First-principles data

| crystal | system | method | remark | log10 of the reaction rate per free site in s⁻¹ from the gas phase at 1 Torr and 25 °C | log10 of the reaction rate per free site in s⁻¹ from the gas phase at 1 Torr and 250 °C | log10 of the reaction rate per free site in s⁻¹ from the gas phase at 1 Torr and 600 °C | base-10 logarithm of the first-order rate constant in s⁻¹ for reaction of the adsorbed reactant at 25 °C | base-10 logarithm of the first-order rate constant in s⁻¹ for reaction of the adsorbed reactant at 250 °C | base-10 logarithm of the first-order rate constant in s⁻¹ for reaction of the adsorbed reactant at 600 °C |
|---|---|---|---|---|---|---|---|---|---|
| α-cristobalite SiO₂(101) with a surface Cl concentration of 4.9 × 10¹⁴ atoms/cm² | etch step (*O)SiCl3 + Cl2(g) → *OCl + SiCl4(g) (Cl2 breaking the last Si-O back bond; once the site has reacted with 2 HCl), cell area 1.63 nm² | transition-state theory on rev-vdW-DF2//r²SCAN+rVV10 | r2SCAN+rVV10 missed its lab check on barriers; a lower path may exist | -35.3 | -19.2 | -10.5 | -29.9 | -12.2 | -2.8 |